monoclinic Tl₂RuCl₂Br₄ (C2/m) / PBEsol / formation energy per atom: -0.72 eV per atom
MgGeAs2 (I-42d) / GLLB-SC / m_e*: 0.11 m_e
monoclinic Ag₂AlInS₂Te₂ (C2) / PET-MAD-S 1.6 (machine-learned potential) (remark: without LO-TO splitting) / highest optical phonon frequency at Γ: 409 1/cm
tetragonal Ca-Au-Cd compound Ca₅Au₄Cd (P4/mmm) / HSE06 (remark: doubtful) / average DOS within approximately ±0.2 eV of the Fermi level: 0.449 states/eV per atom